Formula & Symmetry & Theory & Lattice constant a [Å] & Lattice parameter b [Å] & c-axis lattice parameter [Å] \\
\hline
Cu11CaSi & No. 2 & r2SCAN meta-GGA & 4.743 & 6.369 & 6.408 \\